LAK on r²SCAN geometries gives a Zn atom (bonded to 4 O at 1.90 to 2.05 Å) (the lower in coupling of 2 such) in a-InGaZnO (In:Ga:Zn = 1:1:2) (sample 7, generated by quenching, no defect introduced) (remark: such values missed their lab check; a learned potential made the glass) a ⁶⁷Zn NQCC (C_Q) of -22.0 MHz. r2SCAN meta-GGA predicts that V₂AlC in #194 (MAX structure, stretched along [2-1-10] with every other stress component held at zero) (remark: run without spin, though a magnetic state lies lower at the highest stress) has a length of the most stretched Al–Al bond at 0% tensile strain of 2.885 Å, a length of the most stretched Al–Al bond at 1% tensile strain of 2.913 Å, a length of the most stretched Al–Al bond at 2.5% tensile strain of 2.957 Å, a length of the most stretched Al–Al bond at 5% tensile strain of 3.029 Å, a length of the most stretched Al–Al bond at 7.5% tensile strain of 3.101 Å and a length of the most stretched Al–Al bond at 10% tensile strain of 3.173 Å. r2SCAN meta-GGA gives a free-standing 1.46 nm thick (110) film of PtAl2 in Fm-3m (7 atomic layers, 300 K, current along [1-10], by projection on atomic spheres) a fraction of the ballistic conductance carried by layer 1 from the top (Al/Pt) of 14.7 %, a fraction of the ballistic conductance carried by layer 2 from the top (Al/Pt) of 14.1 %, a fraction of the ballistic conductance carried by layer 3 from the top (Al/Pt) of 14.2 % and a fraction of the ballistic conductance carried by layer 4 from the top (Al/Pt) of 14.0 %. RPBE//rev-vdW-DF2 gives H2 adsorbed on Rh(211) precovered with 2.2 (EtCp) per nm² (1.78 nm² cell) (remark: the same calculation in rev-vdW-DF2 missed its lab check on clean surfaces; it may split as it lands; the search may have missed a lower arrangement of the layer; the clean surface's cell may differ in width; it binds differently on the clean surface) an adsorption energy penalty vs. the clean surface (positive = weaker binding) of 0.46 eV. r²SCAN+rVV10 predicts that the etch step (*O)SiF3 + CF3(g) → *O• + SiF3(CF3)(g) (CF3• breaking the last Si-O back bond, from the Si side; once the site has reacted with 1 HF) on amorphous SiO₂ with 4.1 F/nm² (starting geometry around one Si atom: Si-F bonds of 1.56, 1.56 and 1.57 Å, Si-O bond of 1.60 Å, in a cell of 1.45 nm²) (remark: one patch of a glass that a learned potential made; one site of one small amorphous model; the surface is metastable, as it has a lower form) has a Bader charge of the reacting O atom at the transition state of -1.00 e, a Bader charge of the reacting Si atom at the transition state of 3.27 e and a Bader charge of the reacting C atom at the transition state of 1.33 e. r²SCAN on r²SCAN+rVV10 geometries predicts that the reaction Ge-Ge + H2 → Ge-H + H-Ge of one molecule with one Ge-Ge bond in vitreous GeSe (typical-bond average, N = 3) (remark: the same calculation in r2SCAN+rVV10 missed its lab check on reaction energies; a learned potential made the glass; many such bonds gave no path; at some sites it includes a lasting rearrangement of the glass) has a ΔE_rxn (vs. free molecule + empty glass, negative = favourable) of 0.72 eV. DD-RSH-CAM gives a Mo interstitial in rhombohedral LaAlO₃ in #167 (remark: a lower state may be missing; less sure for a partly filled d or f shell; r2SCAN misplaces the host's 4f levels; a charge may not be stable; the host's gap may be too wide; this method missed its lab check) an ε(2-/1-) − Ev of 6.28 eV and an Ec − ε(2-/1-) of 0.14 eV. RPBE//r²SCAN+rVV10 predicts that the reaction Br* + H* → HBr(g) (recombinative desorption) at facing atoms of two dimer rows (Ge-Br and Ge-H) on otherwise H-passivated Ge(001)-2×1 surface (surface cell area 2.56 nm²) (remark: r2SCAN+rVV10 missed its lab check on barriers; a spin crossing wasn't calculated; its electronic state is in doubt) has an activation energy of the reverse reaction starting from the adsorbed products of 0.02 eV and an overall reaction barrier, maximum energy rise from any state to a subsequent state, including product desorption of 2.11 eV.